In₅As₃PSb in P1, #1 was studied in GGA-PBEsol, where its ΔH_mix relative to In₅As₄Sb (I-4) and In₅P₄Sb (I-4) equals 1.042 meV per atom.